DFT results

formula  symmetry  functional  remark  formation enthalpy [eV/atom]
Cs₂YbCl₄  I4/mmm  r²SCAN+SOC  doubtful: it includes the strain energy of another functional's geometry  -2.46